Simulation summary

MS-PBEl run on tetragonal CrTa2Zn (P4/mmm) finished: density of states within about 0.2 eV of the Fermi level = 0.356 states/eV per atom, mean Fermi velocity = 3.480 10⁵ m/s
GGA-PBEsol run on Ta2Re (I4/mmm) finished: density of states within about 0.2 eV of the Fermi level = 0.357 states/eV per atom, mean Fermi velocity = 7.665 10⁵ m/s, shear modulus (Hill average) = 132.0 GPa, Young's modulus (Hill average) = 340.1 GPa, elastic constant C11 = 461.5 GPa, elastic constant C12 = 179.2 GPa
r2SCAN meta-GGA run on LaPtPd2Ga2 (Cmmm), -3.6% biaxial strain in the (010) plane, other dimensions held finished: density of states within about 0.2 eV of the Fermi level = 0.430 states/eV per atom, energy relative to the unstrained cell = 54.61 meV/atom, mean in-plane stress, positive in tension = -14.52 GPa
GGA-PBEsol run on RhNi3Cu4 (I4/mmm) finished: density of states within about 0.2 eV of the Fermi level = 1.401 states/eV per atom, spin polarisation near the Fermi level = -44.94 %, shear modulus (Hill average) = 67.88 GPa, Young's modulus (Hill average) = 183.2 GPa, elastic constant C11 = 250.6 GPa, elastic constant C12 = 183.5 GPa